crystal  symmetry  case  method  remark  result
gaseous ScO(OH)  -  name: hydroxooxoscandium  binary-encounter-Bethe (BEB) theory on G0W0 levels//ωB97X-D3(BJ)  not checked against measurements  total electron-impact ionization cross section at 10 eV 0.0565 Å²; total electron-impact ionization cross section at 12 eV 0.747 Å²; total electron-impact ionization cross section at 15 eV 1.98 Å²; total electron-impact ionization cross section at 20 eV 3.73 Å²; total electron-impact ionization cross section at 30 eV 5.91 Å²; total electron-impact ionization cross section at 50 eV 7.86 Å²
wurtzite AlN  P63mc  Zn on Al's site next to Zr on Al's site, charge -1, spin 1/2, about Cs symmetry, nucleus: Al with 4 N at 1.87 to 1.88 Å, 2.95 Å from the atom with the most spin, mean of 2 alike  DD-PBE0 on HSE06 geometries  -  quadrupole coupling eQVzz/h of ²⁷Al 2.60 MHz; net spin on the atom (in its Voronoi cell) 0.018 electrons
abstraction Nb(CH3)3Cl2(g) + O(g) → Nb(CH2)(CH3)2Cl2(g) + OH(g)  -  -  transition-state theory with Eckart tunneling on ωB97M-V//ωB97X-D3(BJ)  not checked against measurements; the pair may be trapped as a complex  log10 of the reaction probability per collision (100 °C, high-pressure limit) -3.8; log10 of the reaction probability per collision (200 °C, high-pressure limit) -3.5; log10 of the reaction probability per collision (300 °C, high-pressure limit) -3.2; log10 of the reaction probability per collision (400 °C, high-pressure limit) -3.0
Ni/Si-terminated NiSi(010) slab with S substituted for one of its top-layer Si atoms  -  cell edges b₀ < a₀ < c₀  r²SCAN+rVV10 on rescaled rev-vdW-DF2 geometries  the same calculation in rev-vdW-DF2 missed its lab check on pure metals  substitution energy (S taken from gaseous H2S minus H2, Si returned to solid Si) -0.84 eV; segregation energy (from the like site 5.0 Å deep, negative if this site is favored) -1.84 eV